Relaxed structures from a DFT study of interstitial Pt in SiC (P63mc); 4H polytype

They can include metastable forms, forms that only their symmetry keeps from distorting, and reference structures, such as a clean host or a free molecule. Many lattices were held, and may come from another functional. Learned potentials proposed many of the starting structures, and made any amorphous part.

A supercell with the defect (80 C, 1 Pt and 80 Si atoms, charge -1, net moment 1 μB), relaxed in HSE06:
161
Lattice="-6.1558 10.6622 0 7.6948 -2.6655 -10.0772 -12.3116 -5.3311 0" pbc="T T T"
Si -3.076 -5.335 -10.072
Si -6.163 0.005 -10.063
Si 0.013 0.001 -10.065
Si 6.156 -0.008 -10.076
Si -10.775 2.666 -10.067
Si -4.616 2.673 -10.064
Si -1.529 2.669 -10.064
Si -3.077 5.334 -10.074
C -6.158 -5.338 -8.189
C -3.073 -5.328 -8.187
C -7.694 -2.678 -8.192
C -4.62 -2.668 -8.189
C -1.543 -2.662 -8.196
C 1.53 -2.663 -8.193
C 4.573 -2.646 -8.24
C -9.227 -0.032 -8.217
C -6.158 0.003 -8.175
C -3.08 -0.007 -8.193
C 0.004 -0.007 -8.181
C 3.078 -0.005 -8.189
C 1.54 2.642 -8.205
C -10.78 2.662 -8.18
C -7.66 2.688 -8.228
C -4.608 2.671 -8.18
C -1.54 2.656 -8.183
C -6.148 5.34 -8.193
C -3.078 5.335 -8.183
C -0.011 5.29 -8.228
Si -4.616 -6.222 -7.558
Si -6.159 -3.564 -7.558
Si -3.078 -3.548 -7.558
Si -0.006 -3.548 -7.561
Si -7.692 -0.904 -7.562
Si -4.619 -0.892 -7.557
Si -1.54 -0.89 -7.56
Si 1.539 -0.893 -7.555
Si 4.614 -0.896 -7.562
Si -9.162 1.753 -7.603
Si -3.077 1.766 -7.558
Si 0.001 1.769 -7.557
Si 3.076 1.768 -7.56
Si -4.616 4.447 -7.554
Si -1.549 4.429 -7.555
Si 1.533 4.413 -7.585
Si -7.686 4.45 -7.565
Si -0.105 7.065 -7.599
Si -6.15 1.787 -7.544
Si -3.09 7.113 -7.549
C -8.83 1.626 -5.775
C -0.511 6.865 -5.818
C -7.702 -6.22 -5.663
C -9.234 -3.571 -5.662
C -6.163 -3.557 -5.663
C -3.065 -3.497 -5.664
C -10.796 -0.987 -5.699
C -7.635 -0.964 -5.672
C -4.617 -0.898 -5.664
C -1.535 -0.88 -5.664
C 1.533 -0.89 -5.659
Pt -10.827 1.315 -5.659
C -3.084 1.733 -5.664
C -6.1 1.795 -5.65
C -0.002 1.752 -5.661
C -1.642 4.315 -5.666
C -4.63 4.442 -5.662
C -7.672 4.482 -5.674
C -10.761 4.645 -5.68
C -6.184 7.122 -5.665
C -3.176 7.118 -5.654
Si -6.176 -5.307 -5.034
Si -7.684 -2.699 -5.039
Si -4.625 -2.665 -5.043
Si -1.54 -2.641 -5.04
Si -9.109 -0.1 -5.012
Si -6.142 0.009 -5.049
Si -3.084 -0.02 -5.042
Si 0.001 -0.007 -5.04
Si 3.076 -0.006 -5.04
Si -1.562 2.592 -5.036
Si 1.533 2.634 -5.038
Si -7.635 2.715 -5.005
Si -4.589 2.664 -5.042
Si -0.189 5.208 -5.012
Si -6.15 5.349 -5.045
Si -3.105 5.331 -5.047
Si -9.183 5.41 -5.033
Si -4.664 8.004 -5.035
Si -1.631 7.996 -5.033
Si -10.335 3.169 -4.731
C -4.622 -2.663 -3.152
C -6.154 0.001 -3.157
C -3.08 -0.006 -3.151
C -4.601 2.669 -3.153
C -6.152 5.335 -3.152
C -3.08 5.331 -3.152
C -9.234 -5.331 -3.147
C -10.773 -2.67 -3.146
C -7.697 -2.668 -3.149
C -12.343 -0.022 -3.134
C -9.213 -0.011 -3.136
C 0.001 -0.001 -3.149
C -1.539 2.648 -3.145
C -13.859 2.671 -3.138
C -7.664 2.674 -3.114
C -12.315 5.341 -3.142
C -9.222 5.367 -3.132
C -7.691 8.008 -3.149
C -4.626 8.001 -3.143
C -10.767 2.738 -2.983
Si -10.778 0.898 -2.557
Si -10.773 -4.443 -2.517
Si -7.694 -4.436 -2.518
Si -12.315 -1.792 -2.508
Si -9.232 -1.784 -2.511
Si -6.156 -1.773 -2.525
Si -3.081 -1.779 -2.522
Si -13.86 0.894 -2.511
Si -7.681 0.896 -2.512
Si -4.617 0.892 -2.531
Si -1.539 0.879 -2.516
Si -15.395 3.556 -2.515
Si -12.335 3.577 -2.483
Si -9.184 3.591 -2.467
Si -6.133 3.558 -2.511
Si -3.069 3.553 -2.521
Si -10.77 6.231 -2.51
Si -7.683 6.235 -2.516
Si -4.615 6.221 -2.524
Si -6.156 8.891 -2.512
C -10.771 -4.443 -0.625
C -12.31 -1.784 -0.615
C -9.232 -1.779 -0.62
C -6.153 -1.773 -0.628
C -13.853 0.894 -0.615
C -10.775 0.886 -0.641
C -7.694 0.892 -0.619
C -4.626 0.894 -0.643
C -1.541 0.883 -0.627
C -15.391 3.558 -0.623
C -12.325 3.567 -0.594
C -9.207 3.567 -0.583
C -6.142 3.553 -0.621
C -3.071 3.552 -0.625
C -13.84 6.229 -0.631
C -10.768 6.22 -0.614
C -7.685 6.213 -0.631
C -4.612 6.212 -0.634
C -9.236 8.883 -0.632
C -6.156 8.885 -0.621
Si -7.691 -2.661 -0.003
Si -12.311 -0.001 -0.005
Si -9.238 0.002 -0.008
Si -6.158 0.003 -0.003
Si -3.095 0.005 -0.025
Si -10.77 2.667 -0.01
Si -4.612 2.663 -0.002
Si -15.378 5.341 -0.017
Si -6.15 5.323 -0.007
Si -3.077 5.326 -0.002
Si -7.696 7.984 -0.015
Si -4.617 7.986 -0.012
